DFT results

## MgFeC2O6 [R-3]
DFT (PBEsol) results
highest spin moment of any atom: 3.583 μ_B
shear modulus (VRH average): 50.57 GPa
E<sub>Hill</sub>: 132.9 GPa
elastic constant C<sub>11</sub>: 232.0 GPa
elastic constant C<sub>12</sub>: 109.7 GPa
elastic constant C<sub>13</sub>: 71.37 GPa

## Ge2Cu3ZnO6 [P4mm], on the lattice of Ge2Sn3ZnO6
rev-vdW-DF2 results
remark: doubtful
highest spin moment of any atom: 0.150 μ_B

## NiCr<sub>2</sub>SnO<sub>6</sub> [R3, #146]
DFT (r2SCAN) results
highest spin moment of any atom: 2.905 μ_B

## Ag<sub>2</sub>CoGeSe<sub>4</sub> [Pmn2<sub>1</sub>, #31], spins up-down-up-down
hybrid DFT (HSE06) results
highest spin moment of any atom: 2.393 μ_B

## TaMnRhPt [Pmmm], spins parallel
DFT (PBEsol) results
highest spin moment of any atom: 2.331 μ_B
D(E) averaged from about 0.4 eV below to about 0.4 eV above E<sub>F</sub>: 0.700 states/eV per atom
spin polarization P close to the Fermi level: -14.78 %

## O [P42/mnm], at 4.5 GPa
rVV10 results
highest spin moment of any atom: 0.810 μ_B

## Ca3NiTiO6 [R-3c]
hybrid DFT (HSE06) results
highest spin moment of any atom: 1.691 μ_B

## Cs<sub>2</sub>ReF<sub>6</sub> [P-3m1, #164], +1.5% biaxial strain in the (0001) plane, other dimensions held
OFR2 results
highest spin moment of any atom: 2.509 μ_B